{"formula": "V3WIr4", "sg": "Imm2", "xc": "HISS", "density of states within about 0.4 eV of the Fermi level [states/eV per atom]": 0.199}
{"formula": "Ba₃Ta₄O₁₂", "sg": "Im-3m", "case": "S on the O site, x_S = 8.33%", "xc": "rMS-RPBEl", "density of states within about 0.4 eV of the Fermi level [states/eV per atom]": 0.204}
{"formula": "CGe₃", "sg": "Pmmn", "xc": "DFT-r2SCAN", "density of states within about 0.4 eV of the Fermi level [states/eV per atom]": 0.050}
{"formula": "Ca₄Sc₄AlZn₁₅", "sg": "R3m", "xc": "DFT-PBEsol", "remark": "doubtful: the average over energy may be far from the value at the Fermi level itself, and can even change the other way", "density of states within about 0.4 eV of the Fermi level [states/eV per atom]": 0.565}